Calculated properties

[DFT (r2SCAN)] Ca3Mg2Ag (P4/mmm): first-neighbor distance r(Ca–Ag) = 3.22 Å, first-neighbor distance r(Ca–Mg) = 3.40 Å